First-principles data

The reaction [C4H6O2]H* + RuO4 → [C4H6O2]ORuO2(OH)* at a full inhibitor layer of butanoic acid (bound by nPrCOOH + OH* → C4H7O2* + H2O; 3.4 per nm²), less one molecule per cell, on a-SiO$_{2}$ (4.1 OH/nm²) (1.45 nm² periodic slab, gas held at 10 Pa) was studied in transition-state theory on optB88-vdW//r²SCAN+rVV10 (remark: not checked against measurements; one patch of a glass that a learned potential made; the slab has a lower form; with estimated vibrations), where its Arrhenius E$_{a}$ of the reaction from the adsorbed state at 250 °C equals 1.02 eV, its log10(k/s⁻¹) from the adsorbed state at 250 °C equals 2.4, its log10(k$_{rev}$/s⁻¹) at 250 °C equals 0.8 and its base-10 logarithm of the reactive sticking coefficient, 250 °C equals -9.4.